First-principles data

r2SCAN meta-GGA gives ordered BeSiAs₀.₅P₁.₅ (C2) an electron Frohlich coupling of 0.116, an electron polaron binding of 7.3 meV, an electron polaron mass of 0.38 m_e, a hole Frohlich coupling of 0.136, a hole polaron binding of 8.6 meV and a hole polaron mass of 0.42 m_e.

r2SCAN meta-GGA gives Ba3PdSn2O9 (P-3m1) an electron Frohlich coupling of 1.09, an electron polaron binding of 60 meV, an electron polaron mass of 0.57 m_e and a mean longitudinal polar phonon of 55 meV.

r2SCAN meta-GGA gives Cs3AsO4 (Pnma) an electron Frohlich coupling of 3.76, an electron polaron binding of 111 meV, an electron polaron mass of 1.0 m_e, a hole Frohlich coupling of 12.4 and a mean longitudinal polar phonon of 28 meV.

r2SCAN+rVV10 and r2SCAN predicts that KTbGeS4 (P21) has an electron Frohlich coupling of 3.08, an electron polaron binding of 92 meV, a hole Frohlich coupling of 2.71, a hole polaron binding of 82 meV and a mean longitudinal polar phonon of 29 meV.